Calculated properties

formula, system, theory, remark, 0 K thermochemical threshold energy [eV]
gas-phase dissociative electron attachment e⁻ + YCl2(NHtBu) → YCl(NHtBu)⁻ + Cl, -, ωB97M-V//ωB97X-D3(BJ), not checked against measurements, 4.33
gas-phase dissociative ionization e⁻ + SnH(NMe2)2 → SnH(NMe2) + NMe2⁺ (rearranged) + 2 e⁻, -, r2SCAN-D4//ωB97X-D3(BJ), not checked against measurements, 6.99
gas-phase ion-pair formation e⁻ + YCl2(NEt2) → YCl2⁻ + NEt2⁺ (rearranged) + e⁻, -, CCSD(T)//ωB97X-D3(BJ), not checked against measurements, 7.39
electron-induced fragmentation of a free SnCl₃(OSiH₃) molecule into SnCl₃ + SiH₃O⁺ + 2e⁻ with the ion in a rearranged structure, -, CCSD(T)//ωB97X-D3(BJ), not checked against measurements, 10.13
the gas-phase dissociative electron attachment e⁻ + SbH2(NiPr2) → SbH2 + NiPr2⁻, -, ωB97M-V//ωB97X-D3(BJ), not checked against measurements, 1.22
gas-phase dissociative electron attachment e⁻ + CrO2Et2 → Cr(O)Et2 + O⁻, -, B2GP-PLYP-D3(BJ)//ωB97X-D3(BJ), not checked against measurements; the double hybrid and the other functionals disagree; spin-contaminated, 5.24
gas-phase dissociative electron attachment e⁻ + BMe2(tBu) → BMe(tBu) + CH3⁻, -, ωB97M-V//ωB97X-D3(BJ), not checked against measurements, 4.43
SH⁺ + MoF₅ + 2e⁻ fragmentation channel of gas-phase MoF₅(SH) under electron impact, -, CCSD(T)//ωB97X-D3(BJ), not checked against measurements; some of this molecule's thresholds have a large triples correction, 11.67
gas-phase dissociative ionization e⁻ + Hf(NMe2)2(OH) → Hf(NMe2)(OH) + NMe2⁺ (rearranged) + 2 e⁻, -, PBE0-D3(BJ)//ωB97X-D3(BJ), not checked against measurements, 9.66
gas-phase dissociative electron attachment e⁻ + Mn(EtCp)(OH) → Mn(OH)⁻ + EtCp, -, PBE0-D3(BJ)//ωB97X-D3(BJ), not checked against measurements, 2.28
the gas-phase dissociative ionization e⁻ + PH(NEt2)2 → P(NEt2)2⁺ + H + 2 e⁻, -, ωB97M-V//ωB97X-D3(BJ), not checked against measurements, 8.41
gas-phase dissociative electron attachment e⁻ + AsMe2(NHtBu) → AsMe(NHtBu)⁻ + CH3, -, PBE0-D3(BJ)//ωB97X-D3(BJ), not checked against measurements, 1.95
gas-phase ion-pair formation e⁻ + SnMe2(CF3) → SnMe(CF3)⁻ + CH3⁺ + e⁻, -, CCSD(T)//ωB97X-D3(BJ), not checked against measurements, 9.88
the gas-phase dissociative electron attachment e⁻ + SbCl3(PMe3) → SbCl2(PMe3) + Cl⁻, -, B2GP-PLYP-D3(BJ)//ωB97X-D3(BJ), not checked against measurements, -0.19
the gas-phase dissociative ionization e⁻ + NbPhF4 → NbF4⁺ + Ph + 2 e⁻, -, B2GP-PLYP-D3(BJ)//ωB97X-D3(BJ), not checked against measurements, 11.14
gas-phase dissociative electron attachment e⁻ + GaCp3 → GaCp2 + Cp⁻, -, B2GP-PLYP-D3(BJ)//ωB97X-D3(BJ), not checked against measurements, 0.88
gas-phase dissociative electron attachment e⁻ + Mg(NEtMe)2 → Mg(NEtMe)⁻ + NEtMe, -, PBE0-D3(BJ)//ωB97X-D3(BJ), not checked against measurements, 1.71
CO⁺ + Fe(CO)₂(N₂) + 2e⁻ fragmentation channel of gas-phase Fe(CO)₃(N₂) under electron impact, -, CCSD(T)//ωB97X-D3(BJ), not checked against measurements; some of this molecule's thresholds have a large triples correction; spin-contaminated; a ground state's spin is unsure, 15.52
gas-phase ion-pair formation e⁻ + GaH(NMe2)2 → Ga(NMe2)2⁺ + H⁻ + e⁻, -, CCSD(T)//ωB97X-D3(BJ), not checked against measurements, 8.99
"dissociative electron ionisation of an isolated CoCl(CO)₃ molecule giving neutral Co(CO)₃, Cl⁺ and 2 outgoing electrons", -, CCSD(T)//ωB97X-D3(BJ), not checked against measurements; some of this molecule's thresholds have a large triples correction; a ground state's spin is unsure; spin-contaminated, 16.39
gas-phase dissociative ionization e⁻ + MgCp(vinyl) → MgCp + C2H3⁺ + 2 e⁻, -, B2GP-PLYP-D3(BJ)//ωB97X-D3(BJ), not checked against measurements, 11.65
gas-phase dissociative electron attachment e⁻ + Cu(acac)(thf) → Cu(thf) + acac⁻, "acac: acetylacetonato, thf: tetrahydrofuran", B2GP-PLYP-D3(BJ)//ωB97X-D3(BJ), not checked against measurements, 1.35
the gas-phase dissociative electron attachment e⁻ + RhCp(CO)(thf) → RhCp(CO)⁻ + THF, thf: tetrahydrofuran, ωB97M-V//ωB97X-D3(BJ), not checked against measurements, -0.46
the gas-phase dissociative electron attachment e⁻ + NiH(dmamp) → NiH + dmamp⁻, dmamp: 1-dimethylamino-2-methyl-2-propoxo, B2GP-PLYP-D3(BJ)//ωB97X-D3(BJ), not checked against measurements; spin-contaminated, 2.20
gas-phase dissociative electron attachment e⁻ + MoO2(NH2)(iPr-amd) → MoO2(NH2) + iPr-amd⁻, "iPr-amd: N,N'-diisopropylacetamidinato", ωB97M-V//ωB97X-D3(BJ), not checked against measurements, 1.84
gas-phase dissociative electron attachment e⁻ + V(OH)(OEt)3 → V(OH)(OEt)2 + OEt⁻, -, PBE0-D3(BJ)//ωB97X-D3(BJ), not checked against measurements, 1.85
the gas-phase dissociative ionization e⁻ + Si(OMe)3(Me-amd) → Si(OMe)2(Me-amd) + OCH3⁺ (rearranged) + 2 e⁻, "Me-amd: N,N'-dimethylacetamidinato", ωB97M-V//ωB97X-D3(BJ), not checked against measurements, 11.89
"gas-phase dissociative electron ionization of the MoO₂Cl₂–tetrahydrofuran adduct, e⁻ + MoO₂Cl₂(thf) → MoO₂Cl(thf)⁺ + Cl + 2 e⁻", thf: tetrahydrofuran, PBE0-D3(BJ)//ωB97X-D3(BJ), not checked against measurements, 10.32
the gas-phase ion-pair formation e⁻ + ZnCl(NMe2) → ZnCl⁻ + NMe2⁺ (rearranged) + e⁻, -, CCSD(T)//ωB97X-D3(BJ), not checked against measurements, 6.67
gas-phase dissociative electron attachment e⁻ + Nb(O)Et3 → NbEt3 + O⁻, -, ωB97M-V//ωB97X-D3(BJ), not checked against measurements, 6.24
gas-phase ion-pair formation e⁻ + SiH2(SMe) → SiH2⁻ + SMe⁺ (rearranged) + e⁻, -, ωB97M-V//ωB97X-D3(BJ), not checked against measurements, 9.49
gas-phase ion-pair formation e⁻ + BCl2(hfac) → BCl(hfac)⁺ + Cl⁻ + e⁻, hfac: hexafluoroacetylacetonato, PBE0-D3(BJ)//ωB97X-D3(BJ), not checked against measurements, 6.98